DFT results

Formula & Symmetry & Functional & Remark & Result \\
\hline
Pd2Pt3Au & C2/m & r²SCAN & - & volume 15.5 Å³ per atom \\
SnYCsI$_6$ & P312, no. 149 & r2SCAN+rVV10 & - & theoretical least direct gap 2.96 eV; theoretical band gap with spin-orbit coupling 2.73 eV \\
GaAg$_5$Te$_6$ & C2/m, no. 12 & r2SCAN+rVV10 & - & interband ε2 (3 eV) 8.3; interband ε2 (5 eV) 6.8 \\
beta′-Mo$_3$Eu$_2$O$_{12}$ & - & r²SCAN & - & mean Bader basin volume (Eu) 15.4 Å³; mean Bader basin volume (Mo) 11.4 Å³; mean Bader basin volume (O) 17.8 Å³ \\
Au$_4$Pd$_3$Y & Immm, no. 71 & r²SCAN & - & resistivity times mean free path along worst axis 26.9 ×10⁻¹⁶ Ω m² \\
PtY$_2$CaO$_6$ & P2$_1$/c, no. 14 & r2SCAN shifted to the HSE06 gap & - & refractive index at 589 nm (perpendicular to the ab plane) 2.12; refractive index at 589 nm (along a) 2.15; refractive index at 589 nm (along b) 2.17 \\
MnBaO$_2$At & Cmcm, no. 63 & r2SCAN+U+rVV10 & - & sizes of spin moments (with spin-orbit coupling, Mn) 3.23 μB \\
Hg$_2$LiCsBr$_6$ & R$\bar{3}$, no. 148 & r2SCAN+rVV10 & - & formation energy -1.06 eV per atom \\
AuPd$_3$B & Amm2, no. 38 & r²SCAN & - & electrons per atom (filled shells, Pd 4d) 9.2; band centre from the Fermi level (filled shells, Pd 4d) -3.11 eV; electrons per atom (filled shells, Au 5d) 9.7; band centre from the Fermi level (filled shells, Au 5d) -4.44 eV; electrons per atom (filled shells, B 2p) 2.3; band centre from the Fermi level (filled shells, B 2p) -5.32 eV \\
Al$_4$U & Imma, no. 74 & r²SCAN & - & mean Bader basin volume (U) 23.7 Å³; mean Bader basin volume (Al) 17.8 Å³ \\
In$_2$AuCa$_3$ & P4/mmm, no. 123 & r²SCAN & - & plasma frequency 5.78 eV; rms Fermi velocity 7.90 ×10⁵ m/s; resistivity times mean free path 12.7 ×10⁻¹⁶ Ω m²; lowest plasma frequency 5.74 eV; highest plasma frequency 5.80 eV; resistivity times mean free path along best axis 12.5 ×10⁻¹⁶ Ω m² \\
MgTiO(BO3) & Pmc21 & r2SCAN+U & - & mean Bader basin volume (Mg) 4.7 Å³; mean Bader basin volume (Ti) 8.3 Å³; mean Bader basin volume (B) 1.5 Å³; mean Bader basin volume (O) 13.7 Å³ \\
Ca2NpO4 & Pbam & r²SCAN & - & volume 14.4 Å³ per atom \\
Ba4Ir3O10 & Cmce & r²SCAN & - & elastic constant (C44) 48.2 GPa; elastic constant (C55) 48.9 GPa; elastic constant (C66) 40.1 GPa \\
SnAg$_4$Sr$_2$Sb$_3$ & P$\bar{4}$m2, no. 115 & r2SCAN+rVV10 & - & reflectance (450 nm) 42 %; reflectance (550 nm) 36 %; reflectance (633 nm) 39 %; reflectance (650 nm) 41 % \\
InCu$_3$O$_6$ & Cmmm, no. 65 & r²SCAN & - & electron density of states mass 7.7 m_e; effective density of conduction states at 300 K 5.3e+20 per cm³; distance to the next conduction band of its spin 0.00 eV; hole mass 2.1 m_e; hole density of states mass 4.9 m_e; effective density of valence states at 300 K 2.7e+20 per cm³ \\
NbZr$_2$ & P4/nmm, no. 129 & r²SCAN & - & interband ε2 (3 eV) 16; interband ε2 (5 eV) 11 \\
silver lead neptunium iodide (Ag$_2$PbNpI$_8$) & P$\bar{1}$ & r2SCAN+U & - & electrons per atom (filled shells, Np 5f) 3.9; band centre from the valence band top (filled shells, Np 5f) -1.84 eV; electrons per atom (filled shells, I 5p) 5.3; band centre from the valence band top (filled shells, I 5p) -1.77 eV \\
RhRu$_2$YC & P4/mmm, no. 123 & r²SCAN & metallic, and in good metals electrons carry most of the heat & bulk over shear modulus 1.82; longitudinal sound speed 6.41 km/s; transverse sound speed 3.61 km/s; mean sound speed 4.02 km/s; Debye temperature 494 K; minimum lattice thermal conductivity 1.3 W/(m K) \\
CuNiYGe$_2$ & I$\bar{4}$m2, no. 119 & r²SCAN & - & volume 16.3 Å³ per atom \\
SnTe$_3$ & P4/nmm, no. 129 & r2SCAN+rVV10 & - & volume 31.6 Å³ per atom \\
C$_{15}$H$_{18}$N$_2$O$_4$S & P$\bar{1}$, no. 2 & r2SCAN+rVV10 & - & electrons per atom (filled shells, C 2p) 2.8; band centre from the valence band top (filled shells, C 2p) -4.82 eV; electrons per atom (filled shells, H 1s) 0.7; band centre from the valence band top (filled shells, H 1s) -5.50 eV; electrons per atom (filled shells, O 2p) 4.7; band centre from the valence band top (filled shells, O 2p) -3.31 eV \\
C11H10O5 & P21 & r2SCAN+SOC & - & valence spin splitting 0.00 meV; conduction spin splitting 0.00 meV \\
Ga$_3$PdScY$_2$Ge$_2$ & Amm2, no. 38 & r²SCAN & - & quadrupole coupling size (Ge) 54.0 MHz; highest NQR line (Ge) 9.00 MHz \\
C$_6$H$_{15}$N$_3$OP$_2$ & P$\bar{3}$, no. 147 & r2SCAN+rVV10 & - & energy above hull 193 meV/atom; cohesive energy 4.12 eV/atom; density 1.47 g/cm³ \\
InCoMn$_2$ & Imm2, no. 44 & r²SCAN & - & formation energy -0.05 eV per atom \\
antiperovskite AlCe$_3$N & Pm$\bar{3}$m, no. 221 & r²SCAN & - & mean Bader basin volume (Ce) 23.4 Å³; mean Bader basin volume (Al) 35.4 Å³; mean Bader basin volume (N) 13.0 Å³ \\
NpAg$_3$Cs$_4$Br$_{12}$ & Im$\bar{3}$m, no. 229 & r2SCAN+U & - & band centre from the Fermi level (filled shells, Np 5f) -2.10 eV; electrons per atom (filled shells, Br 4p) 5.5; band centre from the Fermi level (filled shells, Br 4p) -2.35 eV \\
ZnPd$_4$Sc$_2$Y & R$\bar{3}$m, no. 166 & r²SCAN & - & elastic constant (C11) 154 GPa; elastic constant (C12) 88.1 GPa; elastic constant (C13) 80.5 GPa; elastic constant (C33) 92.5 GPa; elastic constant (C44) 19.1 GPa; elastic constant (C14) -4.3 GPa \\
NiMn$_2$ & I4$_1$/amd, no. 141 & r²SCAN & - & formation energy -0.16 eV per atom \\
GaMn$_2$Y$_6$ & Immm, no. 71 & r²SCAN & - & volume 26.7 Å³ per atom \\
Rb$_3$GePSe$_7$ & P$\bar{1}$, no. 2 & r2SCAN+rVV10 & - & energy above hull 0.0 meV/atom; cohesive energy 3.22 eV/atom; density 4.00 g/cm³ \\